| Crystal | System | Method | Remark | Result |
|---|---|---|---|---|
| gas-phase abstraction Ru(chd)(CO)3 + OH → Ru(cyclo[CH2CHCHCHCHCH])(CO)3 + H2O | chd: 1,3-cyclohexadiene | r²SCAN-D4//ωB97X-D3(BJ) | the same calculation in ωB97M-V missed its lab check on activation energies | 298 K activation enthalpy for the doublet channel measured from the separated-reactant asymptote -34.0 kJ mol⁻¹ |
| the gas-phase ligand exchange SiCl4 + Si2H6 → SiHCl3 + SiH3SiH2Cl | - | r²SCAN-D4//ωB97X-D3(BJ) | not checked against measurements | enthalpy barrier at 298 K with respect to the free reactants on the singlet potential energy surface 170.0 kJ mol⁻¹ |
| the gas-phase protolysis Ru(EtCp)(dmpd) + N2H4 → Ru(NH2NH)(dmpd) + EtCpH | EtCpH: 1-ethylcyclopentadiene, dmpd: 2,4-dimethylpentadienyl | PBE0-D3(BJ)//ωB97X-D3(BJ) | the same calculation in ωB97M-V missed its lab check on activation energies; the saddle lies below the separated products; part of the path wasn't followed, so the barrier may be higher | enthalpy barrier at 298 K with respect to the free reactants on the singlet potential energy surface 137.3 kJ mol⁻¹ |
| gas-phase reaction Si(CH3)3(OCH3) + HOSiH2OSiH2OH → Si(CH3)3(OSiH2OSiH2OH) + CH3OH | second reactant: a molecular model of a pair of neighbouring silanols; surface modeled: silica | ωB97M-V//ωB97X-D3(BJ) | not checked against measurements; a proton relay through the neighboring OH wasn't searched, and can be far lower | enthalpy barrier at 298 K with respect to the free reactants on the singlet potential energy surface 86.9 kJ mol⁻¹ |
| gas-phase reaction BCl2(NHMe) → BHCl2 + HN=CH2 | - | CCSD(T)//PBE0-D3(BJ) | not checked against measurements | ΔH‡ (298 K), one step 276.7 kJ mol⁻¹ |
| gas-phase reaction MoOF4 + Si(NH2)(OSiH3)3 → MoO(NH2)F3 + SiF(OSiH3)3 | second reactant: a molecular model of an amino group on oxide; surface modeled: silicon oxynitride | ωB97M-V//ωB97X-D3(BJ) | not checked against measurements | enthalpy barrier at 298 K with respect to the free reactants on the singlet potential energy surface -19.0 kJ mol⁻¹ |
| the gas-phase reaction AlMe2(NHiPr) → AlHMe2 + HN=CMe2 | - | ωB97M(2)//PBE0-D3(BJ) | not checked against measurements; the saddle lies below the separated products | ΔH‡ (298 K), one step 139.0 kJ mol⁻¹ |
| gas-phase reaction TiCp2Cl2 + SiH4 → TiCp2HCl + SiH3Cl | - | PBE0-D3(BJ) | not checked against measurements | ΔH‡ (298 K), one step, relative to separated reactants 109.4 kJ mol⁻¹; single-step activation entropy from isolated reactants at T = 298 K, p = 1 bar -140 J/(mol K) |
| the gas-phase reaction Hf(CH3O)3Cp + C6H5OH → Hf(OC6H5)(CH3O)3 + CpH | second reactant: a molecular model of a phenolic hydroxyl; surface modeled: an oxidised carbon mask, or a resist | PW6B95-D3(BJ)//ωB97X-D3(BJ) | not checked against measurements; part of the path wasn't followed, so the barrier may be higher | enthalpy barrier at 298 K with respect to the free reactants on the singlet potential energy surface 57.2 kJ mol⁻¹ |
| gas-phase reaction SiMe3(OiPr) → SiMe3(OH) + propene | - | ωB97M-V//PBE0-D3(BJ) | not checked against measurements | ΔH‡ (298 K), one step 258.3 kJ mol⁻¹; single-step Gibbs free energy barrier at 298 K and 1 bar 255 kJ mol⁻¹; single-step Gibbs free energy barrier at 500 K and 1 bar 253 kJ mol⁻¹; single-step Gibbs free energy barrier at 700 K and 1 bar 251 kJ mol⁻¹ |
| gas-phase reaction HCHO → CO + H2 | - | optB88-vdW//PBE0-D3(BJ) | the same calculation in ωB97M-V missed its lab check on main-group barriers | enthalpy of activation at 298 K for a single step 310.7 kJ mol⁻¹ |
| gas-phase reaction GaMe2(vinyl) → GaHMe2 + C2H2 | - | PBE0-D3(BJ) | not checked against measurements | ΔH‡ (298 K), one step 215.1 kJ mol⁻¹; one-step activation entropy at 298 K and 1 bar -15 J/(mol K) |
| gas-phase reaction C6H5NH2 + cyclo[OSiH2OSiH2OSiH2] → C6H5NHSiH2OSiH2OSiH2OH | second reactant: a molecular model of a siloxane ring of three Si; surface modeled: silica | ωB97M-V//ωB97X-D3(BJ) | not checked against measurements | enthalpy barrier at 298 K with respect to the free reactants on the singlet potential energy surface 114.4 kJ mol⁻¹ |
| gas-phase silylation reaction SiHCl3 + SiH2Cl2 → SiHCl2SiHCl2 + HCl | - | PBE0-D3(BJ)//ωB97X-D3(BJ) | not checked against measurements | enthalpy barrier at 298 K with respect to the free reactants on the singlet potential energy surface 233.1 kJ mol⁻¹ |
| the gas-phase reaction AlI3 + H2S → AlI2(SH) + HI | - | CCSD(T)//PBE0-D3(BJ) | not checked against measurements; the saddle lies below the separated products; the barrier from the reactants' complex may be much higher | ΔH‡ (298 K), one step, relative to separated reactants 20.1 kJ mol⁻¹ |
| the gas-phase reaction InH2(NiPr2) → InH3 + iPrN=CMe2 | - | ωB97M(2)//PBE0-D3(BJ) | not checked against measurements | ΔH‡ (298 K), one step 122.0 kJ mol⁻¹ |
| the gas-phase reaction NH3 + SiF(OSiH3)3 → HF + Si(NH2)(OSiH3)3 | second reactant: a molecular model of a fluoride; surface modeled: silica | ωB97M-V//ωB97X-D3(BJ) | not checked against measurements | enthalpy barrier at 298 K with respect to the free reactants on the singlet potential energy surface 85.9 kJ mol⁻¹ |
| gas-phase reaction Rh(allyl)(chd) + H2 → RhH(chd) + propene | chd: 1,3-cyclohexadiene | PBE0-D3(BJ) | not checked against measurements; a lower saddle may have been missed; oxidative addition wasn't searched | ΔH‡ (298 K), one step, relative to separated reactants 152.7 kJ mol⁻¹; single-step activation entropy from isolated reactants at T = 298 K, p = 1 bar -112 J/(mol K) |
| gas-phase reaction MoOF3 + SiH4 → Mo(O)HF2 + SiH3F | - | ωB97M(2)//PBE0-D3(BJ) | not checked against measurements | ΔH‡ (298 K), one step, relative to separated reactants 17.1 kJ mol⁻¹ |
| vapor-phase conversion of TaF5 to Ta(N(CH3)2)F4 by protonolysis with HN(CH3)2 (byproduct HF) | - | PW6B95-D3(BJ)//ωB97X-D3(BJ) | the same calculation in ωB97M-V missed its lab check on activation energies; the saddle lies below the separated products | enthalpy barrier at 298 K with respect to the free reactants on the singlet potential energy surface 38.7 kJ mol⁻¹ |
| the gas-phase reaction Pt(MeCp)(CH3)3 → Pt(CH3)2 + cyclo[C(CH3)CHCH(CH3)CHCH] | - | ωB97M-V//PBE0-D3(BJ) | this method missed its lab check on main-group barriers | enthalpy of activation at 298 K for a single step 198.0 kJ mol⁻¹ |
| the gas-phase reaction Al(CH3CH(CH2)CH3)2(acac) → Al(CH3CH(CH2)CH3)(acac)(CH3) + CH3CHCH2 | acac: acetylacetonate | ωB97M(2)//PBE0-D3(BJ) | the same calculation in ωB97M-V missed its lab check on main-group barriers | enthalpy of activation at 298 K for a single step 249.4 kJ mol⁻¹ |
| gas-phase reaction Sc(N(CH3)2)3 → Sc(CH3NCH2)(N(CH3)2) + HN(CH3)2 | - | rev-vdW-DF2//PBE0-D3(BJ) | the same calculation in ωB97M-V missed its lab check on main-group barriers; the saddle lies below the separated products | enthalpy of activation at 298 K for a single step 134.3 kJ mol⁻¹ |
| gas-phase reaction GeF4 + H2S → GeF3(SH) + HF | - | r²SCAN-D4//PBE0-D3(BJ) | not checked against measurements; the barrier from the reactants' complex may be much higher | ΔH‡ (298 K), one step, relative to separated reactants 61.5 kJ mol⁻¹ |
| the gas-phase reaction Hf(NEtMe)4 + NH3 → Hf(NH2)(NEtMe)3 + HNEtMe | - | ωB97M(2)//PBE0-D3(BJ) | not checked against measurements; the barrier from the reactants' complex may be much higher | ΔH‡ (298 K), one step, relative to separated reactants 9.4 kJ mol⁻¹ |
| gas-phase abstraction Ni(dmap)2 + OH → Ni(CH3N(CH3)CH2CH(CH2)O)(dmap) + H2O | dmap: 1-dimethylamino-2-propoxide | ωB97M-V//ωB97X-D3(BJ) | this method missed its lab check on activation energies | 298 K activation enthalpy for the doublet channel measured from the separated-reactant asymptote -19.7 kJ mol⁻¹ |
| gas-phase reaction Pt(CH3)3Cp → Pt(CH3)Cp + C2H6 | - | optB88-vdW//PBE0-D3(BJ) | the same calculation in ωB97M-V missed its lab check on main-group barriers | enthalpy of activation at 298 K for a single step 182.4 kJ mol⁻¹ |
| gas-phase reaction PH2(OiPr) → PH2(OH) + propene | - | ωB97M-V//PBE0-D3(BJ) | not checked against measurements | ΔH‡ (298 K), one step 245.3 kJ mol⁻¹; single-step Gibbs free energy barrier at 298 K and 1 bar 242 kJ mol⁻¹; single-step Gibbs free energy barrier at 500 K and 1 bar 240 kJ mol⁻¹; single-step Gibbs free energy barrier at 700 K and 1 bar 237 kJ mol⁻¹ |
| gas-phase abstraction Ni(tmeda)Cl2 + CH3 → Ni(tmeda)Cl + CH3Cl | tmeda: tetramethylethylenediamine | PW6B95-D3(BJ)//ωB97X-D3(BJ) | the same calculation in ωB97M-V missed its lab check on activation energies; spin-contaminated; a far lower saddle may exist | 298 K activation enthalpy for the doublet channel measured from the separated-reactant asymptote 53.9 kJ mol⁻¹ |
| gas-phase protolysis MoOCl4 + (CH3)2NNH2 → MoO(CH3N(CH3)NH)Cl3 + HCl | - | PW6B95-D3(BJ)//ωB97X-D3(BJ) | the same calculation in ωB97M-V missed its lab check on activation energies | enthalpy barrier at 298 K with respect to the free reactants on the singlet potential energy surface -46.1 kJ mol⁻¹ |
| gas-phase metathesis of NbCl5 with SiH3N(CH3)2 to form Nb(N(CH3)2)Cl4 and SiH3Cl | - | PW6B95-D3(BJ)//ωB97X-D3(BJ) | not checked against measurements | enthalpy barrier at 298 K with respect to the free reactants on the singlet potential energy surface 7.8 kJ mol⁻¹ |
| gas-phase reaction PdCp(allyl) + H2 → PdCpH + propene | - | ωB97M-V//PBE0-D3(BJ) | not checked against measurements; oxidative addition wasn't searched | ΔH‡ (298 K), one step, relative to separated reactants 133.4 kJ mol⁻¹; activation Gibbs energy ΔG‡ at 298 K and 1 bar for a single step, with separated reactants as the zero of energy 165 kJ mol⁻¹; activation Gibbs energy ΔG‡ at 500 K and 1 bar for a single step, with separated reactants as the zero of energy 188 kJ mol⁻¹; activation Gibbs energy ΔG‡ at 700 K and 1 bar for a single step, with separated reactants as the zero of energy 211 kJ mol⁻¹ |